First-principles data

We ran r²SCAN on NiSnS (P213) and found that its mean net atomic charge of Ni from Bader analysis is 0.04 e, its mean net atomic charge of Sn from Bader analysis is 0.82 e and its mean net atomic charge of S from Bader analysis is -0.86 e.